DFT results

Ca₃Cu₃Ga₆SnSi₂ [C2, monoclinic] by r²SCAN => density of states within about 0.4 eV of the Fermi level 0.211 states/eV per atom, energy of mixing from CaCuGa2Si and CaCuGa2Sn in the Imm2 structure 0.891 meV/atom
V₇Ir [I4/mmm, tetragonal], neutral vanadium-on-Ir antisite, 32 atoms per supercell by GGA-PBEsol => density of states within about 0.4 eV of the Fermi level 1.154 states/eV per atom
Cu2ZnAlTe4 [I-42m], Cl substituting for Te, 1 in 16 by HSE => density of states within about 0.4 eV of the Fermi level 0.331 states/eV per atom
Ta3NbRu12 [Im-3m] by HSE => density of states within about 0.4 eV of the Fermi level 0.850 states/eV per atom, shear modulus (Hill average) 148.6 GPa, Young's modulus (Hill average) 384.8 GPa, energy of mixing from NbRu3 and TaRu3 in the Pm-3m structure -0.480 meV/atom, Poisson's ratio (Hill average) 0.294, longitudinal speed of sound in a polycrystal 6.161 km/s
CdPd₈Te₆ [Cm, monoclinic], pair in the close arrangement by r²SCAN => density of states within about 0.4 eV of the Fermi level 0.484 states/eV per atom
SnGe₃Pb₃C₃ [R3m, rhombohedral] by rVV10 => density of states within about 0.4 eV of the Fermi level 0.420 states/eV per atom
Sc₆InGa [P4/mmm, tetragonal], neutral Sc vacancy defect (next to 4 In and 8 Sc), 32 atoms per supercell by rMS-RPBEl (remark: doubtful: the average over energy may be far from the value at the Fermi level itself, and can even change the other way) => density of states within about 0.4 eV of the Fermi level 1.315 states/eV per atom
MgYAu2 [Fm-3m], Cd substituting for Mg, 1 in 8 by HSE => density of states within about 0.4 eV of the Fermi level 0.455 states/eV per atom
PtTe [R3̄m, rhombohedral] by optB86b-vdW => density of states within about 0.4 eV of the Fermi level 0.440 states/eV per atom
Au₈Ag₂InGa [C2/m, monoclinic] by GAM => density of states within about 0.4 eV of the Fermi level 0.281 states/eV per atom
CoSn₂ [I4/mcm, tetragonal], substitutional Ga impurity at the Co site, 1/8 substitution by DFT-LDA => density of states within about 0.4 eV of the Fermi level 0.558 states/eV per atom
HfTa₅Mo₆ [Immm, orthorhombic], neutral Ta vacancy defect (site 3 of 3), 24 atoms per supercell by HSE => density of states within about 0.4 eV of the Fermi level 0.809 states/eV per atom